Simulation summary

trigonal AlGa₂In₃As₆ (space group P3m1, #156), Sn-for-As substitution (site 6 of 6), on 1 of 18 sublattice sites / optB88-vdW (remark: doubtful: it includes the strain energy of another functional's geometry) / substitution energy 1.61 eV
alpha′-InAg₃(1 1 1) slab, 9.8 Å thick layer / r²SCAN+SOC / density of states within about 0.2 eV of the Fermi level 0.414 states/eV per atom